Simulation summary

At the r²SCAN level, HgAg2SiTe3Se (space group No. 8) shows a r2SCAN electron-phonon coupling constant λ at a doping of 0.05 holes per atom of 0.331, an ω_log (r2SCAN, 0.05 holes/atom) of 5.4 meV, a r2SCAN superconducting transition temperature from anisotropic theory with 0.05 holes per atom of 0.0 K and a superconducting Tc at 0.05 holes/atom (r2SCAN) of 0.0 K.

According to r²SCAN, zinc-blende BePo has a r2SCAN electron-phonon coupling constant λ at a doping of 0.05 holes per atom of 0.284, an ω_log (r2SCAN, 0.05 holes/atom) of 22.1 meV, a r2SCAN superconducting transition temperature from anisotropic theory with 0.05 holes per atom of 0.0 K and a superconducting Tc at 0.05 holes/atom (r2SCAN) of 0.0 K.

At the r²SCAN level, AlGeSe (space group R-3m) shows a r2SCAN electron-phonon coupling constant λ at a doping of 0.05 holes per atom of 0.415, an ω_log (r2SCAN, 0.05 holes/atom) of 13.4 meV, a r2SCAN superconducting transition temperature from anisotropic theory with 0.05 holes per atom of 0.8 K and a superconducting Tc at 0.05 holes/atom (r2SCAN) of 0.6 K.

At the r²SCAN level, CdCN2 (space group R-3m) shows a r2SCAN electron-phonon coupling constant λ at a doping of 0.05 holes per atom of 0.185, an ω_log (r2SCAN, 0.05 holes/atom) of 22.5 meV, a r2SCAN superconducting transition temperature from anisotropic theory with 0.05 holes per atom of 0.0 K and a superconducting Tc at 0.05 holes/atom (r2SCAN) of 0.0 K.